Simulation summary

Calculations on the (100) surface of DyNiSb₂ [P4/nmm] (4.3 Å thin film) with DFT-PBEsol yield a γ_surf of 0.9 J m-2.
With DFT-r2SCAN, we obtain for the (100) surface of Ti₈In [I4/mmm] (17.7 Å thin film) a γ_surf of 2.3 J m-2.